Computed values

Q: What does GGA-PBE give for LaIn₂N₃ [P-3m1, trigonal]?
A: The lowest zone-centre optic mode frequency (negative when imaginary) is 65.27 cm⁻¹.

Task: estimate the SevenNet-l3i5 (machine-learned potential) result for Mn₂InSb [P-6m2, hexagonal].
Answer: G_H 27.26 GPa, polycrystalline Young's modulus (Hill) 73.41 GPa, single-crystal elastic constant C11 136.9 GPa, single-crystal elastic constant C12 57.02 GPa, single-crystal elastic constant C13 46.29 GPa and single-crystal elastic constant C33 143.4 GPa